Computed values

[HSE06 on r²SCAN geometries] amorphous Ga-Zn-O with Ga:Zn = 5:1, Ga atom (neighbours O at 1.81, 1.82, 1.84 and 1.92 Å; nearest metal Ga at 2.95 Å; 2.69 Å from the defect) at an O vacancy with two H 3.8 and 4.0 Å away (charge +1; as unbonded H and H on metal; the missing O was bonded to 3 Ga; the metals nearest to the vacant site are Ga at 1.7 Å, Ga at 2.1 Å, Ga at 2.5 Å, Ga at 3.0 Å and Ga at 3.4 Å) (remark: a learned potential made the glass; this method's Ga and In couplings were 30 to 70% too small in two measured radicals; the isotropic part lacks core polarization; this form is never the stable one in HSE06): Fermi contact term of the ⁶⁹Ga nucleus = -32.6 MHz, principal ⁶⁹Ga hyperfine coupling constant of smallest magnitude = -31.8 MHz, intermediate-magnitude ⁶⁹Ga A-tensor principal component = -32.7 MHz, largest-magnitude principal value of the ⁶⁹Ga hyperfine tensor = -33.2 MHz
[r²SCAN] amorphous 3:1:1 indium-gallium-zinc oxide, Ga atom (neighbours O at 1.84, 1.85 and 1.92 Å; nearest metal In at 2.98 Å; 1.63 Å from the defect) with the most spin in its sphere at an O vacancy with one H 2.9 Å away (charge 0; as H on metal; the missing O was bonded to 2 In, 1 Ga and 1 Zn; the metals nearest to the vacant site are Ga at 1.6 Å, In at 2.2 Å, In at 2.3 Å, Zn at 2.4 Å and Ga at 3.2 Å) (remark: not checked against measurements; a learned potential made the glass; the structure isn't a minimum in HSE06; it may ionize in a larger cell; this method's Ga and In couplings were 30 to 70% too small in two measured radicals; the isotropic part lacks core polarization; this form is never the stable one in HSE06): Fermi contact term of the ⁶⁹Ga nucleus = 2487 MHz, principal ⁶⁹Ga hyperfine coupling constant of smallest magnitude = 2415 MHz, intermediate-magnitude ⁶⁹Ga A-tensor principal component = 2418 MHz, largest-magnitude principal value of the ⁶⁹Ga hyperfine tensor = 2629 MHz
[HSE06 on r²SCAN geometries] amorphous Ga2O3, Ga atom (neighbours O at 1.82, 1.84, 1.87 and 1.87 Å; nearest metal Ga at 3.09 Å; 4.13 Å from the defect) at an O vacancy holding one H (charge 0; as H on metal; the missing O was bonded to 3 Ga; nearest metals Ga at 1.7 Å, Ga at 2.5 Å, Ga at 2.7 Å, Ga at 3.2 Å and Ga at 3.7 Å) (remark: not checked against measurements; a learned potential made the glass; this method's Ga and In couplings were 30 to 70% too small in two measured radicals; the isotropic part lacks core polarization; this form is never the stable one in HSE06): Fermi contact term of the ⁶⁹Ga nucleus = 67.5 MHz, principal ⁶⁹Ga hyperfine coupling constant of smallest magnitude = 64.9 MHz, intermediate-magnitude ⁶⁹Ga A-tensor principal component = 65.4 MHz, largest-magnitude principal value of the ⁶⁹Ga hyperfine tensor = 72.3 MHz
[LAK on r²SCAN geometries] amorphous In-Ga oxide (In:Ga = 1:2), Ga atom (neighbours O at 1.82, 1.88 and 1.98 Å; H at 2.13 Å; nearest metal Ga at 3.06 Å; 1.82 Å from the defect) with the most spin in its sphere at an O vacancy holding one H (charge 0; as H on metal; the missing O was bonded to 1 In and 2 Ga; nearest metals Ga at 1.8 Å, Ga at 1.9 Å, In at 2.5 Å, In at 3.3 Å and Ga at 3.4 Å) (remark: not checked against measurements; a learned potential made the glass; the isotropic part lacks core polarization; this form is never the stable one in HSE06): Fermi contact term of the ⁶⁹Ga nucleus = 2361 MHz, principal ⁶⁹Ga hyperfine coupling constant of smallest magnitude = 2296 MHz, intermediate-magnitude ⁶⁹Ga A-tensor principal component = 2297 MHz, largest-magnitude principal value of the ⁶⁹Ga hyperfine tensor = 2490 MHz
[LAK on r²SCAN geometries] amorphous 1:4:1 indium-gallium-zinc oxide, metal with the most spin at an O vacancy holding one H (charge 0; with one electron trapped on metals) (remark: not checked against measurements; a learned potential made the glass; the isotropic part lacks core polarization; such forms are almost never the stable ones; some sites may ionize in a larger cell; some sites have a separate and much higher structure than the next lower charge's): isotropic ⁶⁹Ga hyperfine coupling (mean over the 4 sites where it's bonded to 4 O) = 2749 MHz
[HSE06 on r²SCAN geometries] reduced-density amorphous InGaZnO₄ (ρ = 5.24 g cm⁻³), Ga atom (neighbours O at 1.80, 1.84, 1.85 and 1.86 Å; nearest metal In at 2.97 Å; 4.5 Å from the defect) at an O vacancy holding one H (charge 0; as H on metal; the missing O was bonded to 2 Ga and 1 Zn; nearest metals Zn at 1.6 Å, Ga at 1.9 Å, Ga at 2.7 Å, Zn at 2.8 Å and Zn at 3.6 Å) (remark: not checked against measurements; a learned potential made the glass; this method's Ga and In couplings were 30 to 70% too small in two measured radicals; the isotropic part lacks core polarization; this form is never the stable one in HSE06): Fermi contact term of the ⁶⁹Ga nucleus = 42.7 MHz, principal ⁶⁹Ga hyperfine coupling constant of smallest magnitude = 40.3 MHz, intermediate-magnitude ⁶⁹Ga A-tensor principal component = 40.6 MHz, largest-magnitude principal value of the ⁶⁹Ga hyperfine tensor = 47.1 MHz
[r²SCAN] amorphous Ga-Zn-O with Ga:Zn = 1:1, Ga atom (neighbours O at 1.86, 1.86 and 1.89 Å; H at 1.69 Å; nearest metal Zn at 2.82 Å; 1.69 Å from the defect) at an O vacancy holding one H (charge 0; as H on metal; the missing O was bonded to 1 Ga and 2 Zn; nearest metals Ga at 1.7 Å, Zn at 2.0 Å, Zn at 2.1 Å, Ga at 2.9 Å and Zn at 3.3 Å) (remark: not checked against measurements; a learned potential made the glass; it may ionize in a larger cell; this method's Ga and In couplings were 30 to 70% too small in two measured radicals; the isotropic part lacks core polarization; this form is never the stable one in HSE06): Fermi contact term of the ⁶⁹Ga nucleus = 73.0 MHz, principal ⁶⁹Ga hyperfine coupling constant of smallest magnitude = 55.0 MHz, intermediate-magnitude ⁶⁹Ga A-tensor principal component = 62.0 MHz, largest-magnitude principal value of the ⁶⁹Ga hyperfine tensor = 100 MHz
[HSE06 on r²SCAN geometries] amorphous In-Ga-O with In:Ga = 1:5, Ga atom (neighbours O at 1.84, 1.85, 1.88 and 1.89 Å; nearest metal In at 3.18 Å; 4.6 Å from the defect) at an O vacancy with one H 2.1 Å away (charge 0; as H on metal; the missing O was bonded to 3 Ga; the metals nearest to the vacant site are Ga at 1.7 Å, Ga at 2.2 Å, Ga at 2.4 Å, Ga at 3.2 Å and Ga at 3.4 Å) (remark: not checked against measurements; a learned potential made the glass; this method's Ga and In couplings were 30 to 70% too small in two measured radicals; the isotropic part lacks core polarization; this form is never the stable one in HSE06): Fermi contact term of the ⁶⁹Ga nucleus = 49.7 MHz, principal ⁶⁹Ga hyperfine coupling constant of smallest magnitude = 47.5 MHz, intermediate-magnitude ⁶⁹Ga A-tensor principal component = 48.2 MHz, largest-magnitude principal value of the ⁶⁹Ga hyperfine tensor = 53.5 MHz
[r²SCAN] amorphous In-Ga-Zn oxide (In:Ga:Zn = 2:1:2), Ga atom (neighbours O at 1.91, 1.93, 1.94 and 2.08 Å; H at 1.68 Å; nearest metal In at 2.96 Å; 1.58 Å from the defect) at an O vacancy holding one H (charge 0; as H on metal; the missing O was bonded to 2 In and 1 Ga; nearest metals Ga at 1.6 Å, In at 1.7 Å, Ga at 3.3 Å, In at 3.4 Å and Zn at 3.5 Å) (remark: not checked against measurements; a learned potential made the glass; it may ionize in a larger cell; this method's Ga and In couplings were 30 to 70% too small in two measured radicals; the isotropic part lacks core polarization; this form is never the stable one in HSE06): Fermi contact term of the ⁶⁹Ga nucleus = -102 MHz, principal ⁶⁹Ga hyperfine coupling constant of smallest magnitude = -89.0 MHz, intermediate-magnitude ⁶⁹Ga A-tensor principal component = -109 MHz, largest-magnitude principal value of the ⁶⁹Ga hyperfine tensor = -110 MHz
[r²SCAN] amorphous 3:1:2 indium-gallium-zinc oxide, Ga atom (neighbours O at 1.85, 1.86, 1.87 and 1.87 Å; nearest metal In at 3.03 Å; 4.89 Å from the defect) at an O vacancy holding one H (charge 0; as H on metal; the missing O was bonded to 2 In and 1 Ga; nearest metals Ga at 1.8 Å, In at 2.4 Å, In at 2.5 Å, Ga at 3.1 Å and Zn at 3.2 Å) (remark: not checked against measurements; a learned potential made the glass; it may ionize in a larger cell; this method's Ga and In couplings were 30 to 70% too small in two measured radicals; the isotropic part lacks core polarization; this form is never the stable one in HSE06): Fermi contact term of the ⁶⁹Ga nucleus = 113 MHz, principal ⁶⁹Ga hyperfine coupling constant of smallest magnitude = 109 MHz, intermediate-magnitude ⁶⁹Ga A-tensor principal component = 110 MHz, largest-magnitude principal value of the ⁶⁹Ga hyperfine tensor = 120 MHz
[LAK on r²SCAN geometries] amorphous In-Ga-Zn oxide (In:Ga:Zn = 5:1:3), Ga atom (neighbours O at 1.79, 1.82 and 1.89 Å; nearest metal Zn at 3.14 Å; 2.32 Å from the defect) with the most spin in its sphere at an O vacancy holding one H (charge 0; as H on metal; the missing O was bonded to 1 Ga and 2 Zn; nearest metals Zn at 1.6 Å, Zn at 2.0 Å, Ga at 2.3 Å, In at 3.1 Å and Ga at 3.4 Å) (remark: not checked against measurements; a learned potential made the glass; it may ionize in a larger cell; the isotropic part lacks core polarization; this form is never the stable one in HSE06): Fermi contact term of the ⁶⁹Ga nucleus = 1314 MHz, principal ⁶⁹Ga hyperfine coupling constant of smallest magnitude = 1255 MHz, intermediate-magnitude ⁶⁹Ga A-tensor principal component = 1259 MHz, largest-magnitude principal value of the ⁶⁹Ga hyperfine tensor = 1428 MHz
[HSE06 on r²SCAN geometries] amorphous In-Ga-O with In:Ga = 2:1, Ga atom (neighbours O at 1.82, 1.87, 1.94 and 1.99 Å; nearest metal Ga at 2.91 Å; 2.08 Å from the defect) at an O vacancy with one H 2.7 Å away (charge 0; as H on metal; the missing O was bonded to 2 In and 2 Ga; the metals nearest to the vacant site are In at 1.9 Å, Ga at 2.1 Å, In at 2.2 Å, Ga at 2.5 Å and Ga at 3.6 Å) (remark: not checked against measurements; a learned potential made the glass; this method's Ga and In couplings were 30 to 70% too small in two measured radicals; the isotropic part lacks core polarization; this form is never the stable one in HSE06): Fermi contact term of the ⁶⁹Ga nucleus = 569 MHz, principal ⁶⁹Ga hyperfine coupling constant of smallest magnitude = 537 MHz, intermediate-magnitude ⁶⁹Ga A-tensor principal component = 538 MHz, largest-magnitude principal value of the ⁶⁹Ga hyperfine tensor = 631 MHz
[HSE06 on r²SCAN geometries] amorphous Ga-Zn oxide (Ga:Zn = 1:2), Ga atom (neighbours O at 1.85, 1.89, 2.04 and 2.12 Å; H at 1.68 Å; nearest metal Zn at 2.92 Å; 1.68 Å from the defect) at an O vacancy holding one H (charge 0; as H on metal; the missing O was bonded to 1 Ga and 3 Zn; nearest metals Ga at 2.0 Å, Zn at 2.0 Å, Zn at 2.5 Å, Zn at 2.5 Å and Zn at 2.8 Å) (remark: not checked against measurements; a learned potential made the glass; this method's Ga and In couplings were 30 to 70% too small in two measured radicals; the isotropic part lacks core polarization; this form is never the stable one in HSE06): Fermi contact term of the ⁶⁹Ga nucleus = 38.1 MHz, principal ⁶⁹Ga hyperfine coupling constant of smallest magnitude = 34.4 MHz, intermediate-magnitude ⁶⁹Ga A-tensor principal component = 34.9 MHz, largest-magnitude principal value of the ⁶⁹Ga hyperfine tensor = 45.0 MHz
[r²SCAN] amorphous Ga-Zn-O with Ga:Zn = 1:5, metal with the most spin at an O vacancy (charge +1) (remark: not checked against measurements; a learned potential made the glass; this method's Ga and In couplings were 30 to 70% too small in two measured radicals; the isotropic part lacks core polarization; such forms are almost never the stable ones; some sites aren't minima in HSE06; some sites have a separate and much higher structure than the next lower charge's): isotropic ⁶⁹Ga hyperfine coupling, mean over 17 sites where that is Ga = 1341 MHz, min. A_iso(⁶⁹Ga) of 17 sites where that is Ga = 454 MHz, highest isotropic hyperfine constant a_iso for ⁶⁹Ga of 17 sites where that is Ga = 2019 MHz, scatter (1σ) of the isotropic ⁶⁹Ga hyperfine coupling over 17 sites where that is Ga = 522 MHz